alpha-aluminum oxide (space group R-3c), complex formed by a copper interstitial and a carbon atom occupying an oxygen lattice site (Cu_i–C_O), charge +1, spin 1, about C1 symmetry, nucleus: Cu with 1 C at 1.89 Å, 5 O at 1.98 to 2.11 Å and 2 Al at 2.21 to 2.27 Å, part of the defect, 1.89 Å from the atom with the most spin by r²SCAN on HSE06 geometries (remark: transition-metal guests' couplings missed their lab check; the orbital term is left out, and may be large) -> ⁶³Cu anisotropic hyperfine constant b (A∥ = a + 2b) 102 MHz
diamond-cubic Ge (space group Fd-3m), Cu on Ge's site, at the measured lattice, charge -1, spin 1, about C3v symmetry, nucleus: Cu with 4 Ge at 2.31 to 2.35 Å, part of the defect and with the most spin by r²SCAN on HSE06 geometries (remark: transition-metal guests' couplings missed their lab check; the ground state is unsure; probably depends on the cell's size; sensitive to the k-mesh; rough, as it's sensitive to the k-mesh; the orbital term is left out, and may be large) -> ⁶³Cu anisotropic hyperfine constant b (A∥ = a + 2b) -24.1 MHz
baddeleyite-type hafnia, complex formed by a copper interstitial and an aluminum atom occupying a hafnium lattice site (Cu_i–Al_Hf), charge +1, spin 1/2, about C1 symmetry, nucleus: Cu with 5 O at 1.90 to 2.30 Å, 1 Al at 2.49 Å and 1 Hf at 2.69 Å, part of the defect and with the most spin by DFT-HSE06 (remark: transition-metal guests' couplings missed their lab check; the orbital term is left out, and may be large) -> ⁶³Cu anisotropic hyperfine constant b (A∥ = a + 2b) -266 MHz